formula & symmetry & functional & absorption of a small sphere in water (400 to 700 nm) [μm²/μm³] & absorption of a small sphere in water (700 to 1350 nm) [μm²/μm³] \\
\hline
CaPd2AsP & I4mm & r2SCAN & 18 & 10 \\
ReFeP & Pnma & r2SCAN & 10 & 2.1 \\
Ta4VRu3 & P4/mmm & r2SCAN & 9.2 & 3.2 \\
La3Y2Mg & P4/mmm & r2SCAN & 18 & 5.0 \\